DFT-r2SCAN gives tetragonal Al2NaKTe4 (I422, No. 97) a formation energy of -0.89 eV per atom. Experiment gives CuCr2O4 (I41/amd) a formation enthalpy of -1293 kJ/mol (298 K). r²SCAN+U gives CuCr2O4 (I41/amd) a formation energy of -1.92 eV per atom. DFT-r2SCAN gives rhombohedral CoThH6 (R-3m, No. 166) a formation energy of -0.40 eV per atom. DFT-r2SCAN gives cubic CuMgGe (F-43m, No. 216) a formation energy of -0.14 eV per atom.